Within r2SCANh, Ba7O48SnTa16 [P-31m] is found to have a calculated band gap of 4.9 eV.

AgGaO2 [Pna21] (start: r²SCAN, carriers: electrons) was studied in G0W0 from r2SCAN, with spin-orbit coupling where it matters, at 300 K, where its density-of-states mass of the electrons by G0W0 equals 0.25 mₑ.